DFT results

amorphous mixed oxide of indium, gallium and zinc in the atomic proportions 3:2:1, In atom (with a share of the trapped electrons; neighbours O at 2.18, 2.19 and 2.36 Å; nearest metal Zn at 3.01 Å; 2.35 Å from the defect) at an O vacancy holding one H (charge -1; as H on metal; the missing O was bonded to 4 In; nearest metals In at 1.9 Å, In at 2.1 Å, In at 2.4 Å, In at 2.9 Å and Ga at 3.5 Å) / DFT-r2SCAN (remark: a learned potential made the glass; it may ionize in a larger cell; metals trap two of the electrons, and in HSE06 such forms are almost never as stable as charge +1) / defect-induced increase in the s-electron population of the atom's sphere: 0.34
amorphous In-Ga oxide (In:Ga = 1:5), Ga atom (with a share of the trapped electrons; neighbours O at 1.84, 1.90 and 1.94 Å; nearest metal Ga at 2.42 Å; 1.64 Å from the defect) at an O vacancy (charge 0; the missing O was bonded to 3 Ga; nearest metals Ga at 1.5 Å, Ga at 1.6 Å, Ga at 2.3 Å, In at 3.5 Å and Ga at 3.7 Å) / DFT-r2SCAN (remark: a learned potential made the glass) / defect-induced increase in the s-electron population of the atom's sphere: 0.09
amorphous mixed oxide of indium, gallium and zinc in the atomic proportions 1:3:2, Ga atom (with a share of the trapped electrons; neighbours O at 1.89, 1.89 and 1.91 Å; nearest metal Ga at 2.38 Å; 1.74 Å from the defect) at an O vacancy holding one H (charge -1; as H on metal; the missing O was bonded to 2 Ga and 1 Zn; nearest metals Ga at 1.5 Å, Ga at 1.7 Å, Zn at 2.3 Å, Ga at 3.2 Å and Ga at 3.3 Å) / DFT-r2SCAN (remark: a learned potential made the glass; metals trap two of the electrons, and in HSE06 such forms are almost never as stable as charge +1) / defect-induced increase in the s-electron population of the atom's sphere: 0.12
amorphous In-Ga-Zn oxide (In:Ga:Zn = 2:3:1), Zn atom (with a share of the trapped electrons; neighbours O at 1.94, 1.99 and 2.00 Å; nearest metal In at 2.82 Å; 3.69 Å from the defect) at interstitial H (charge -1; as a hydroxyl; nearest metals Ga at 2.5 Å, In at 2.7 Å, In at 2.8 Å, In at 3.0 Å and Ga at 3.0 Å) / DFT-r2SCAN (remark: a learned potential made the glass; it may ionize in a larger cell; metals trap two of the electrons, and in HSE06 such forms are almost never as stable as charge +1) / defect-induced increase in the s-electron population of the atom's sphere: 0.06